Simulation summary

When Na₂Tl₃RuO₆ (C2/m, monoclinic) is calculated with r²SCAN, the first-neighbor distance r(Ru–O) is 1.93 Å, the first-neighbor distance r(Na–O) is 2.37 Å and the first-neighbor distance r(Tl–O) is 2.43 Å.
When Fe4RuIr3 (I4/mmm) is calculated with r²SCAN, the first-neighbor distance r(Fe–Ir) is 2.57 Å and the first-neighbor distance r(Fe–Ru) is 2.57 Å.
When Sc₃Zn₃Al₂ (Cmcm, orthorhombic) is calculated with r²SCAN, the dNN(Zn–Zn) is 2.43 Å, the first-neighbor distance r(Zn–Al) is 2.48 Å and the first-neighbor distance r(Sc–Zn) is 2.86 Å.
When LiV2O5 (Pmn21) is calculated with r2SCAN+U, the first-neighbor distance r(V–O) is 1.59 Å and the first-neighbor distance r(Li–O) is 2.01 Å.
When Sr₂HgO₂I₂ (C2/m, monoclinic) is calculated with r2SCAN+rVV10, the first-neighbor distance r(Hg–O) is 2.02 Å, the first-neighbor distance r(Sr–O) is 2.44 Å and the first-neighbor distance r(Hg–I) is 3.42 Å.
We ran r2SCAN+U on MnV5O12 (C2) and found that its first-neighbor distance r(V–O) is 1.65 Å and its first-neighbor distance r(Mn–O) is 2.06 Å.
When Cs₂BaCu₂Cl₆ (C2/m, monoclinic) is calculated with r2SCAN+rVV10, the first-neighbor distance r(Cu–Cl) is 2.22 Å, the first-neighbor distance r(Ba–Cl) is 3.00 Å and the first-neighbor distance r(Cs–Cl) is 3.44 Å.
We ran r²SCAN on SrLaIr2Ge4 (Amm2) and found that its first-neighbor distance r(Ir–Ge) is 2.40 Å, its first-neighbor distance r(La–Ge) is 3.25 Å and its first-neighbor distance r(Sr–Ge) is 3.31 Å.
When Y₅Pd₄Au (P4/mmm, tetragonal) is calculated with r²SCAN, the first-neighbor distance r(Y–Pd) is 3.03 Å and the first-neighbor distance r(Y–Au) is 3.08 Å.
We ran r²SCAN on Ta6Cr5Mn (Immm) and found that its first-neighbor distance r(Ta–Mn) is 2.66 Å and its first-neighbor distance r(Ta–Cr) is 2.67 Å.
When Ti2V3Al3 (Pmmm) is calculated with r²SCAN, the dNN(V–V) is 2.70 Å, the dNN(Al–Al) is 2.71 Å, the first-neighbor distance r(Ti–V) is 2.71 Å and the first-neighbor distance r(V–Al) is 2.71 Å.
We ran r²SCAN on Cu₂ZnGa (Pmmn, orthorhombic) and found that its first-neighbor distance r(Cu–Ga) is 2.57 Å and its first-neighbor distance r(Cu–Zn) is 2.58 Å.
We ran r²SCAN on Ag₅Zn (P6̄2m, hexagonal) and found that its dNN(Ag–Ag) is 2.82 Å and its first-neighbor distance r(Ag–Zn) is 2.85 Å.
We ran r²SCAN on Ti₂Ir₂GaAl (P6̄m2, hexagonal) and found that its first-neighbor distance r(Ir–Al) is 2.53 Å, its first-neighbor distance r(Ir–Ga) is 2.53 Å and its dNN(Ti–Ti) is 2.61 Å.
When ZnSb₂O₆ (P4₂/mnm, tetragonal) is calculated with r²SCAN, the first-neighbor distance r(Sb–O) is 1.98 Å and the first-neighbor distance r(Zn–O) is 2.06 Å.
When SrIrSb₂ (Cmcm, orthorhombic) is calculated with r2SCAN+rVV10, the first-neighbor distance r(Ir–Sb) is 2.57 Å and the first-neighbor distance r(Sr–Sb) is 3.45 Å.
We ran r²SCAN on AgGa₂Sn₂ (P4/mbm, tetragonal) and found that its dNN(Ga–Ga) is 2.60 Å, its first-neighbor distance r(Ag–Ga) is 2.78 Å and its first-neighbor distance r(Ga–Sn) is 2.87 Å.
When Ti₄MnRh₃ (P4/mmm, tetragonal) is calculated with r²SCAN, the first-neighbor distance r(Ti–Mn) is 2.55 Å and the first-neighbor distance r(Ti–Rh) is 2.67 Å.
We ran r²SCAN on Tl₂PaWO₆ (Fm3̄m, cubic) and found that its first-neighbor distance r(W–O) is 1.96 Å, its first-neighbor distance r(Pa–O) is 2.22 Å and its first-neighbor distance r(Tl–O) is 2.96 Å.
When NiWO(PO₄)₂ (Pnma, orthorhombic) is calculated with r2SCAN+U, the first-neighbor distance r(P–O) is 1.50 Å, the first-neighbor distance r(W–O) is 1.77 Å and the first-neighbor distance r(Ni–O) is 1.97 Å.
We ran r2SCAN+rVV10 on C32H28MnO10 (P-1) and found that its first-neighbor distance r(H–O) is 0.97 Å, its first-neighbor distance r(H–C) is 1.08 Å, its first-neighbor distance r(C–O) is 1.26 Å, its dNN(C–C) is 1.36 Å and its first-neighbor distance r(Mn–O) is 2.14 Å.
When MoFe₂Pt₉ (P4/mmm, tetragonal) is calculated with r²SCAN, the first-neighbor distance r(Fe–Pt) is 2.71 Å, the first-neighbor distance r(Mo–Pt) is 2.76 Å and the dNN(Pt–Pt) is 2.76 Å.
We ran r²SCAN on AgSb3S5 (C2/m) and found that its first-neighbor distance r(Sb–S) is 2.49 Å and its first-neighbor distance r(Ag–S) is 2.55 Å.
We ran r²SCAN on CsAlH₅As₃O₁₂ (Cc, monoclinic) and found that its first-neighbor distance r(H–O) is 0.98 Å, its first-neighbor distance r(As–O) is 1.67 Å, its first-neighbor distance r(Al–O) is 1.88 Å and its first-neighbor distance r(Cs–O) is 3.08 Å.